Simulation summary

gaseous TaCl5(AsH3)⁺, doublet, in loosely held pieces, cation of: (arsine)pentachlorotantalum
functional: ωB97X-D3(BJ)
remark: DFT may falsely share the charge between the ion's pieces
charge on the Ta atom from Hirshfeld population analysis (HPA): 0.64 e
lowest Cl Hirshfeld atomic charge: -0.09 e
maximum Cl partial atomic charge (Hirshfeld): -0.01 e
Hirshfeld ρs(Ta): 0.02
minimum stockholder (Hirshfeld) spin population at an individual Cl atom: 0.01
highest Hirshfeld atomic spin density on any Cl atom: 0.25